## hexagonal EuGe₂ (112̄0) (space group P6/mmm), 6.6 Å thick film
GGA-PBE results
remark: doubtful
average DOS within approximately ±0.2 eV of the Fermi level: 1.123 states/eV per atom
spin polarisation of the electronic states near the Fermi level: 61.95 %

## Cu
PBE+D3 results
average DOS within approximately ±0.2 eV of the Fermi level: 0.294 states/eV per atom
⟨v_F⟩: 11.06 10⁵ m/s

## rock-salt TaC (110), 11.0 Å thick film
RPBE results
average DOS within approximately ±0.2 eV of the Fermi level: 0.362 states/eV per atom

## orthorhombic Te (100) (space group Cmmm), 11.3 Å thick film
optB88-vdW results
remark: doubtful
average DOS within approximately ±0.2 eV of the Fermi level: 0.556 states/eV per atom

## Sn3Bi2 (space group P-3m1)
PW91 results
remark: doubtful
average DOS within approximately ±0.2 eV of the Fermi level: 0.446 states/eV per atom

## monoclinic Zr₄AgCu (100) (space group C2/m), 11.4 Å thick film
GGA-PBEsol results
average DOS within approximately ±0.2 eV of the Fermi level: 1.435 states/eV per atom

## B2 ScAg (110), 7.2 Å thick film
r²SCAN+rVV10 results
average DOS within approximately ±0.2 eV of the Fermi level: 0.999 states/eV per atom

## orthorhombic PtCuAl₄ (110) (space group Cmme), 6.6 Å thick film
r²SCAN+rVV10 results
average DOS within approximately ±0.2 eV of the Fermi level: 0.359 states/eV per atom